{"formula": "tetragonal CdHg2Zn2Te5(100)", "sg": "I-4m2, No. 119", "case": "8.9 Å thick", "xc": "r²SCAN", "IP [eV]": 5.2}